With r²SCAN+rVV10, we obtain for monoclinic Al1 F6 In1 Sn1 (Cm) an E_exf (unrelaxed layer) of 49.5 meV/Å^2, an interlayer distance in the bulk crystal of 4.92 Å and a shortest interlayer contact distance d_min of 2.82 Å.
Calculations on monoclinic C₁₂H₁₀N₂O₄SZn (C2/c) with r²SCAN+rVV10 yield an E_exf (unrelaxed layer) of 59.0 meV/Å^2, an interlayer distance in the bulk crystal of 7.62 Å and a shortest interlayer contact distance d_min of 2.08 Å.
Calculations on monoclinic C₅H₅CdIN₆O (P2₁/c) with r²SCAN+rVV10 yield an E_exf (unrelaxed layer) of 39.9 meV/Å^2, an interlayer distance in the bulk crystal of 6.61 Å and a shortest interlayer contact distance d_min of 1.74 Å.
Calculations on orthorhombic Li1 Pa1 Pd1 S3 (Cmcm) with r²SCAN+rVV10 yield an E_exf (unrelaxed layer) of 60.9 meV/Å^2, an interlayer distance in the bulk crystal of 6.09 Å and a shortest interlayer contact distance d_min of 3.12 Å.
Calculations on monoclinic Ge4 S6 Si1 (Cc) with r²SCAN+rVV10 yield an E_exf (unrelaxed layer) of 19.2 meV/Å^2, an interlayer distance in the bulk crystal of 6.43 Å and a shortest interlayer contact distance d_min of 3.14 Å.
With r²SCAN+rVV10, we obtain for monoclinic Te6 Ti1 V2 (C2/m) an E_exf (unrelaxed layer) of 27.3 meV/Å^2, an interlayer distance in the bulk crystal of 6.45 Å and a shortest interlayer contact distance d_min of 3.72 Å.
With r²SCAN+rVV10, we obtain for C12H12ErNaO12 (C2221) an E_exf (unrelaxed layer) of 247.9 meV/Å^2, an interlayer distance in the bulk crystal of 15.11 Å and a shortest interlayer contact distance d_min of 1.60 Å.
With r²SCAN+rVV10, we obtain for monoclinic Au2 F8 Sb1 (C2/m) an E_exf (unrelaxed layer) of 31.1 meV/Å^2, an interlayer distance in the bulk crystal of 3.60 Å and a shortest interlayer contact distance d_min of 2.68 Å.
With r²SCAN+rVV10, we obtain for orthorhombic H1 In1 S1 Se1 (Cmc2₁) an E_exf (unrelaxed layer) of 20.5 meV/Å^2, an interlayer distance in the bulk crystal of 7.19 Å and a shortest interlayer contact distance d_min of 2.40 Å.
With r²SCAN+rVV10, we obtain for monoclinic arsenic dioxide (Pc) an E_exf (unrelaxed layer) of 44.2 meV/Å^2, an interlayer distance in the bulk crystal of 4.88 Å and a shortest interlayer contact distance d_min of 2.41 Å.
With r²SCAN+rVV10, we obtain for orthorhombic Bi2 S1 Se2 (Pnma) an E_exf (unrelaxed layer) of 41.1 meV/Å^2, an interlayer distance in the bulk crystal of 5.83 Å and a shortest interlayer contact distance d_min of 3.42 Å.
With r²SCAN+rVV10, we obtain for triclinic C₈H₅N₄NaO₄ (P1̄) an E_exf (unrelaxed layer) of 34.2 meV/Å^2, an interlayer distance in the bulk crystal of 6.66 Å and a shortest interlayer contact distance d_min of 1.76 Å.
With r²SCAN+rVV10, we obtain for monoclinic Au1 Hg1 Se1 (C2/m) an E_exf (unrelaxed layer) of 36.0 meV/Å^2, an interlayer distance in the bulk crystal of 2.46 Å and a shortest interlayer contact distance d_min of 3.19 Å.
With r²SCAN+rVV10, we obtain for Rb(NH3)2Te (C2/c) an E_exf (unrelaxed layer) of 25.2 meV/Å^2, an interlayer distance in the bulk crystal of 7.02 Å and a shortest interlayer contact distance d_min of 2.44 Å.
Calculations on C6H6KLiO7 (P-1) with r²SCAN+rVV10 yield an E_exf (unrelaxed layer) of 16.1 meV/Å^2, an interlayer distance in the bulk crystal of 10.41 Å and a shortest interlayer contact distance d_min of 2.30 Å.
With r²SCAN+rVV10, we obtain for orthorhombic RbMgAsO₄·6H₂O (Pmn2₁) an E_exf (unrelaxed layer) of 212.8 meV/Å^2, an interlayer distance in the bulk crystal of 6.16 Å and a shortest interlayer contact distance d_min of 1.60 Å.
Calculations on orthorhombic Cs1 H5 N2 O6 S2 (P2₁2₁2₁) with r²SCAN+rVV10 yield an E_exf (unrelaxed layer) of 55.1 meV/Å^2, an interlayer distance in the bulk crystal of 12.18 Å and a shortest interlayer contact distance d_min of 1.77 Å.
Calculations on RbSb2F7 (P21/c) with r²SCAN+rVV10 yield an E_exf (unrelaxed layer) of 61.1 meV/Å^2, an interlayer distance in the bulk crystal of 11.97 Å and a shortest interlayer contact distance d_min of 2.55 Å.
Calculations on triclinic C₄H₁₀BaN₈O₆ (P1̄) with r²SCAN+rVV10 yield an E_exf (unrelaxed layer) of 234.7 meV/Å^2, an interlayer distance in the bulk crystal of 10.83 Å and a shortest interlayer contact distance d_min of 1.68 Å.